Q: What does r2SCAN+rVV10 give for tetragonal ordered Ge<sub>0.5</sub>Si<sub>0.5</sub>Se<sub>2</sub> in I-4?
A: The smallest principal effective mass of holes is 1.02 mₑ, the m<sub>h</sub>* along the heaviest direction is 1.10 mₑ, the energy separation between the VBM and the opposite-spin valence band edge is 0.00 eV and the energy separation between the highest and second-highest valence bands at the VBM k-point is 0.34 eV.

Task: estimate the r2SCAN+rVV10 result for trigonal calcium magnesium sulfide CaMgS<sub>2</sub> in P3m1.
Answer: smallest principal effective mass of holes 1.82 mₑ, m<sub>h</sub>* along the heaviest direction 7.38 mₑ, energy separation between the VBM and the opposite-spin valence band edge 0.00 eV and energy separation between the highest and second-highest valence bands at the VBM k-point 0.00 eV